First-principles data

Task: estimate the SevenNet-l3i5 (machine-learned potential) result for NbRuIrMo in Pmmm.
Answer: E_f -0.28 eV/atom

Task: estimate the PBEsol+DMFT result for Ru2Co2PtNi in P4/mmm.
Answer: highest long-lived on-site d-electron moment in the paramagnetic (PM) phase 1.287 μB, largest instantaneous d-shell moment m_inst 1.801 μB and quasiparticle mass enhancement factor m*/mb 2.949

Task: estimate the PBEsol result for Nowotny–Juza lithium zinc phosphide (-3% equibiaxial strain in (111)).
Answer: E_strain 17.04 meV/atom and average in-plane stress (tensile positive) -5.894 GPa

Task: estimate the HSE06 result for Ga2Al3P4As in Imm2 (at 8 GPa).
Answer: longest P bond length in the first coordination shell 2.316 Å and (V − V0)/V0 -7.567 %